{"formula": "orthorhombic Rb3TaTe2Se2", "sg": "Fmm2, No. 42", "xc": "r²SCAN+rVV10 shifted to the HSE06 gap", "calculated optical absorption onset relative to Eg [eV]": 0.03, "optical absorption edge at 10 μm⁻¹ (direct transitions only) [eV]": 2.86, "coefficient of direct absorption for 589 nm light [per μm]": 0.00, "ideal solar cell efficiency for a 0.5 μm thick absorber with direct absorption only [%]": 13.5}
{"formula": "tetragonal CaCuTeF", "sg": "P4/nmm, No. 129", "xc": "r²SCAN shifted to the HSE06 gap", "calculated optical absorption onset relative to Eg [eV]": 0.06, "optical absorption edge at 10 μm⁻¹ (direct transitions only) [eV]": 3.24, "coefficient of direct absorption for 589 nm light [per μm]": 0.00, "ideal solar cell efficiency for a 0.5 μm thick absorber with direct absorption only [%]": 7.0}
{"formula": "tetragonal Zn2GeSe4", "sg": "I-4, No. 82", "xc": "r²SCAN shifted to the HSE06 gap", "calculated optical absorption onset relative to Eg [eV]": 0.06, "optical absorption edge at 10 μm⁻¹ (direct transitions only) [eV]": 2.82, "coefficient of direct absorption for 589 nm light [per μm]": 1.2, "ideal solar cell efficiency for a 0.5 μm thick absorber with direct absorption only [%]": 20.1}
{"formula": "Mn3TeO8", "sg": "Cmc21", "xc": "r²SCAN+U shifted to the HSE06 gap", "calculated optical absorption onset relative to Eg [eV]": 0.02, "optical absorption edge at 10 μm⁻¹ (direct transitions only) [eV]": 2.94, "coefficient of direct absorption for 589 nm light [per μm]": 0.00, "ideal solar cell efficiency for a 0.5 μm thick absorber with direct absorption only [%]": 7.9}
{"formula": "hexagonal W3Se4S2", "sg": "P-6m2, No. 187", "xc": "r²SCAN shifted to the HSE06 gap + SOC", "calculated optical absorption onset relative to Eg [eV]": 0.80, "optical absorption edge at 10 μm⁻¹ (direct transitions only) [eV]": 2.24, "coefficient of direct absorption for 589 nm light [per μm]": 6.8, "ideal solar cell efficiency for a 0.5 μm thick absorber with direct absorption only [%]": 13.0}
{"formula": "monoclinic HoTm5N6 (holmium thulium nitride)", "sg": "C2/m, No. 12", "xc": "r²SCAN shifted to the HSE06 gap", "remark": "4f levels left out", "calculated optical absorption onset relative to Eg [eV]": 0.54, "optical absorption edge at 10 μm⁻¹ (direct transitions only) [eV]": 1.61, "coefficient of direct absorption for 589 nm light [per μm]": 19, "ideal solar cell efficiency for a 0.5 μm thick absorber with direct absorption only [%]": 17.6}
{"formula": "tetragonal Li2AgAsSe4", "sg": "I-4, No. 82", "xc": "r²SCAN+rVV10 shifted to the HSE06 gap", "calculated optical absorption onset relative to Eg [eV]": 0.14, "optical absorption edge at 10 μm⁻¹ (direct transitions only) [eV]": 2.27, "coefficient of direct absorption for 589 nm light [per μm]": 3.9, "ideal solar cell efficiency for a 0.5 μm thick absorber with direct absorption only [%]": 21.1}
{"formula": "monoclinic K3Mg2USe6 (potassium magnesium uranium selenide)", "sg": "C2/m, No. 12", "xc": "r²SCAN+rVV10 shifted to the HSE06 gap", "calculated optical absorption onset relative to Eg [eV]": 0.25, "optical absorption edge at 10 μm⁻¹ (direct transitions only) [eV]": 2.77, "coefficient of direct absorption for 589 nm light [per μm]": 0.00, "ideal solar cell efficiency for a 0.5 μm thick absorber with direct absorption only [%]": 12.0}
{"formula": "monoclinic Na2Sr3PaS6 (sodium strontium protactinium sulfide)", "sg": "C2/m, No. 12", "xc": "r²SCAN+rVV10 shifted to the HSE06 gap", "calculated optical absorption onset relative to Eg [eV]": 0.20, "optical absorption edge at 10 μm⁻¹ (direct transitions only) [eV]": 4.74, "coefficient of direct absorption for 589 nm light [per μm]": 0.00, "ideal solar cell efficiency for a 0.5 μm thick absorber with direct absorption only [%]": 10.3}
{"formula": "monoclinic Cu2Mn2O7 (copper manganese oxide)", "sg": "C2/c, No. 15", "xc": "r²SCAN+U shifted to the HSE06 gap", "calculated optical absorption onset relative to Eg [eV]": 0.07, "optical absorption edge at 10 μm⁻¹ (direct transitions only) [eV]": 2.94, "coefficient of direct absorption for 589 nm light [per μm]": 0.00, "ideal solar cell efficiency for a 0.5 μm thick absorber with direct absorption only [%]": 10.9}
{"formula": "monoclinic Na2Pb3Te4 (sodium lead telluride)", "sg": "C2/m, No. 12", "xc": "r²SCAN shifted to the HSE06 gap + SOC", "calculated optical absorption onset relative to Eg [eV]": 0.03, "optical absorption edge at 10 μm⁻¹ (direct transitions only) [eV]": 1.63, "coefficient of direct absorption for 589 nm light [per μm]": 31, "ideal solar cell efficiency for a 0.5 μm thick absorber with direct absorption only [%]": 31.3}
{"formula": "V9Se8", "sg": "P1", "xc": "r²SCAN shifted to the HSE06 gap", "calculated optical absorption onset relative to Eg [eV]": 0.16, "optical absorption edge at 10 μm⁻¹ (direct transitions only) [eV]": 1.07, "coefficient of direct absorption for 589 nm light [per μm]": 31, "ideal solar cell efficiency for a 0.5 μm thick absorber with direct absorption only [%]": 24.0}
{"formula": "orthorhombic ZnSnAsP", "sg": "I2_12_12_1, No. 24", "xc": "r²SCAN shifted to the HSE06 gap", "calculated optical absorption onset relative to Eg [eV]": 0.07, "optical absorption edge at 10 μm⁻¹ (direct transitions only) [eV]": 2.24, "coefficient of direct absorption for 589 nm light [per μm]": 7.5, "ideal solar cell efficiency for a 0.5 μm thick absorber with direct absorption only [%]": 30.2}
{"formula": "triclinic CuC3H6S3I", "sg": "P-1, No. 2", "xc": "r²SCAN+rVV10 shifted to the HSE06 gap", "calculated optical absorption onset relative to Eg [eV]": 0.24, "optical absorption edge at 10 μm⁻¹ (direct transitions only) [eV]": 2.83, "coefficient of direct absorption for 589 nm light [per μm]": 0.00, "ideal solar cell efficiency for a 0.5 μm thick absorber with direct absorption only [%]": 12.0}
{"formula": "monoclinic ErYCl3 (erbium yttrium chloride)", "sg": "C2/m, No. 12", "xc": "r²SCAN+rVV10 shifted to the HSE06 gap", "remark": "4f levels left out", "calculated optical absorption onset relative to Eg [eV]": 0.11, "optical absorption edge at 10 μm⁻¹ (direct transitions only) [eV]": 1.52, "coefficient of direct absorption for 589 nm light [per μm]": 32, "ideal solar cell efficiency for a 0.5 μm thick absorber with direct absorption only [%]": 30.1}
{"formula": "hexagonal Li8CoO6 (lithium cobalt oxide)", "sg": "P6_3cm, No. 185", "xc": "r²SCAN+U shifted to the HSE06 gap", "calculated optical absorption onset relative to Eg [eV]": 0.05, "optical absorption edge at 10 μm⁻¹ (direct transitions only) [eV]": 2.80, "coefficient of direct absorption for 589 nm light [per μm]": 0.00, "ideal solar cell efficiency for a 0.5 μm thick absorber with direct absorption only [%]": 8.9}